Crystal & Case & Theory & Remark & Result \\
\hline
gas-phase reaction Si(nPr)Cl3 → Si(nPr)Cl2 + Cl & - & CCSD(T)//PBE0-D3(BJ) & - & BDE at 298 K 463.6 kJ mol⁻¹ \\
an isolated pair of neutral Ge and Sr atoms & lowest electronic state found, relative to the separate atoms & scalar-relativistic LDA & not checked against measurements & interaction energy at a separation of 1.3 Å 42.70 eV; interaction energy at a separation of 1.4 Å 28.39 eV; interaction energy at a separation of 1.5 Å 18.84 eV; interaction energy at a separation of 1.6 Å 12.45 eV; interaction energy at a separation of 1.8 Å 5.210 eV; interaction energy at a separation of 2 Å 1.902 eV \\
bare NiAl(110) surface & C atom (bonded to H, O and 2 C) of intact adsorbed AlMe2(OiPr), coverage = 1.08/nm2 & RPBE ΔSCF on r2SCAN+rVV10 geometries & its lab check passed, but had no case like this & Fermi-referenced C 1s XPS binding energy calibrated to a single measured peak 286.08 eV \\
iridium thermal ALD on the Ir(111) surface by alternating IrCl₃ and CH₃CH₂OH pulses & doses: 10 Pa for 2 s then 100 Pa for 10 s, with 5 s purges & a mean-field microkinetic model on optB88-vdW//rev-vdW-DF2 (worse than guessing on published processes) & this model missed its lab check; no growth of Ir; that may be false, as this functional puts deposition too far uphill & net growth per cycle (GPC) of Ir at 100 °C 0.00 atoms/nm²; net growth per cycle (GPC) of Ir at 200 °C 0.15 atoms/nm² \\